DFT results

## CoFe, slab model of the (110) surface, ~12 Å thick, outermost Fe replaced by Ru
r²SCAN results
work function: 4.82 eV